First-principles data

ωB97M-V//ωB97X-D3(BJ) predicts that the gas-phase dissociation AsH(OH)⁺ → AsH + OH⁺ (remark: not checked against measurements) has an E_diss at 0 K of 7.99 eV.
ωB97M-V//ωB97X-D3(BJ) gives the gas-phase reaction Co(CO)2(NO)(NH3)⁻ → Co(CO)2(NO)⁻ + NH3 (remark: not checked against measurements; spin-contaminated; the ion is at best metastable) an E_diss at 0 K of -0.30 eV.
ωB97M-V//ωB97X-D3(BJ) predicts that the gas-phase dissociation ZnEt(CF3)⁺ → ZnEt⁺ + CF3 (remark: not checked against measurements) has an E_diss at 0 K of 0.99 eV.
ωB97M-V//ωB97X-D3(BJ) predicts that the gas-phase dissociation SiH(NEt2)⁺ → SiH + NEt2⁺ (rearranged) (remark: not checked against measurements) has an E_diss at 0 K of 1.29 eV.
ωB97M-V//ωB97X-D3(BJ) gives the gas-phase dissociation Si(tBu)Cl2⁺ → Si(tBu)Cl⁺ + Cl (remark: not checked against measurements) an E_diss at 0 K of 4.45 eV.
ωB97M-V//ωB97X-D3(BJ) gives C2F4⁺ formation from gaseous C2F5⁺ by neutral loss of F (parent molecule: pentafluoroethyl radical) (remark: not checked against measurements) an E_diss at 0 K of 3.74 eV.
ωB97M-V//ωB97X-D3(BJ) gives the gas-phase dissociation TiCl4(PMe3)⁺ → TiCl3(PMe3)⁺ + Cl (remark: not checked against measurements) an E_diss at 0 K of 1.84 eV.
ωB97M-V//ωB97X-D3(BJ) gives the gas-phase dissociation TiCl(OMe)2⁺ → TiCl(OMe)⁺ + OCH3 (remark: not checked against measurements; unsure, as CCSD(T) disagrees) an E_diss at 0 K of 4.13 eV.
ωB97M-V//ωB97X-D3(BJ) predicts that the gas-phase dissociation MgCp(SH)⁺ → MgCp⁺ + SH (remark: not checked against measurements) has an E_diss at 0 K of 1.53 eV.
ωB97M-V//ωB97X-D3(BJ) gives the gas-phase dissociation Ta(NtBu)Br⁺ → TaBr + NtBu⁺ (rearranged) (remark: not checked against measurements; includes a large, rough spin-orbit shift; a ground state's spin is unsure) an E_diss at 0 K of 4.89 eV.
ωB97M-V//ωB97X-D3(BJ) gives the gas-phase dissociation GeMe3(dmae)⁺ → GeMe3 + dmae⁺ (rearranged) (dmae: 2-dimethylaminoethoxo) (remark: not checked against measurements) an E_diss at 0 K of 1.64 eV.
ωB97M-V//ωB97X-D3(BJ) gives the gas-phase dissociation Ir(Me-amd)(CO)⁺ → Ir(CO)⁺ + Me-amd (Me-amd: N,N'-dimethylacetamidinato) (remark: not checked against measurements) an E_diss at 0 K of 5.15 eV.
ωB97M-V//ωB97X-D3(BJ) predicts that the gas-phase dissociation TaCl2(NMe2)⁺ → TaCl2 + NMe2⁺ (remark: not checked against measurements; a ground state's spin is unsure; the ion is taken intact, though it has a lower isomer) has an E_diss at 0 K of 6.36 eV.
ωB97M-V//ωB97X-D3(BJ) predicts that the gas-phase dissociation C2F3Br⁻ → CFBr⁻ + CF2 (parent molecule: bromotrifluoroethylene) (remark: not checked against measurements) has an E_diss at 0 K of 2.87 eV.
ωB97M-V//ωB97X-D3(BJ) gives the gas-phase dissociation GaMe(NHMe)⁻ → Ga(NHMe) + CH3⁻ (remark: not checked against measurements) an E_diss at 0 K of 2.27 eV.
ωB97M-V//ωB97X-D3(BJ) predicts that the gas-phase dissociation SiH3(SiMe3)⁺ → SiH3⁺ + SiMe3 (remark: not checked against measurements) has an E_diss at 0 K of 2.81 eV.
ωB97M-V//ωB97X-D3(BJ) predicts that SbBr3⁺ formation from gaseous SbOBr3⁺ by neutral loss of O (remark: not checked against measurements) has an E_diss at 0 K of 2.27 eV.
ωB97M-V//ωB97X-D3(BJ) predicts that the gas-phase dissociation RhMeCl⁻ → RhCl + CH3⁻ (remark: not checked against measurements) has an E_diss at 0 K of 4.14 eV.
ωB97M-V//ωB97X-D3(BJ) gives SiFBrI⁺ formation from gaseous SiFClBrI⁺ by neutral loss of Cl (remark: not checked against measurements) an E_diss at 0 K of 2.40 eV.
ωB97M-V//ωB97X-D3(BJ) gives the gas-phase dissociation BCl(AsH3)⁻ (rearranged) → B(AsH3) + Cl⁻ (remark: not checked against measurements) an E_diss at 0 K of 4.62 eV.
ωB97M-V//ωB97X-D3(BJ) gives the gas-phase dissociation SiCl2Br2⁺ → SiCl2Br + Br⁺ (remark: not checked against measurements) an E_diss at 0 K of 5.12 eV.
ωB97M-V//ωB97X-D3(BJ) predicts that the gas-phase dissociation GaCl(NH3)⁺ → Ga(NH3)⁺ + Cl (remark: not checked against measurements) has an E_diss at 0 K of 1.59 eV.
ωB97M-V//ωB97X-D3(BJ) predicts that the gas-phase dissociation Sn(dmamp)2⁺ → Sn(dmamp) + dmamp⁺ (rearranged) (dmamp: 1-dimethylamino-2-methyl-2-propoxo) (remark: not checked against measurements) has an E_diss at 0 K of 2.00 eV.
ωB97M-V//ωB97X-D3(BJ) predicts that the gas-phase dissociation MgH(OMe)⁺ → Mg(OMe) + H⁺ (remark: not checked against measurements) has an E_diss at 0 K of 7.43 eV.
ωB97M-V//ωB97X-D3(BJ) predicts that the gas-phase reaction SiH3(CF3)⁻ → SiH3⁻ + CF3 (remark: not checked against measurements; the ion is at best metastable) has an E_diss at 0 K of 1.78 eV.
ωB97M-V//ωB97X-D3(BJ) gives the gas-phase dissociation Pb(OH)2⁻ → Pb(OH) + OH⁻ (remark: not checked against measurements) an E_diss at 0 K of 2.39 eV.
ωB97M-V//ωB97X-D3(BJ) gives the gas-phase dissociation TaCl4(dmae)⁺ → TaCl4 + dmae⁺ (rearranged) (dmae: 2-dimethylaminoethoxo) (remark: not checked against measurements) an E_diss at 0 K of 0.38 eV.
ωB97M-V//ωB97X-D3(BJ) predicts that the gas-phase dissociation AlH2(NHtBu)⁻ → AlH2 + NHtBu⁻ (remark: not checked against measurements; the ion is at best metastable) has an E_diss at 0 K of 3.49 eV.
ωB97M-V//ωB97X-D3(BJ) predicts that the gas-phase dissociation Zn(CH2tBu)Cl⁻ → Zn(CH2tBu) + Cl⁻ (remark: not checked against measurements) has an E_diss at 0 K of 1.36 eV.
ωB97M-V//ωB97X-D3(BJ) gives the gas-phase dissociation PH(tBu)⁺ (rearranged) → PH⁺ + tBu (remark: not checked against measurements) an E_diss at 0 K of 5.89 eV.
ωB97M-V//ωB97X-D3(BJ) predicts that ReS2⁺ formation from gaseous ReS3⁺ by neutral loss of S (remark: not checked against measurements; a ground state's spin is unsure) has an E_diss at 0 K of 4.01 eV.
ωB97M-V//ωB97X-D3(BJ) predicts that the gas-phase dissociation GaMe2Et⁻ → GaMe2⁻ + C2H5 (remark: not checked against measurements; the ion is at best metastable) has an E_diss at 0 K of 1.85 eV.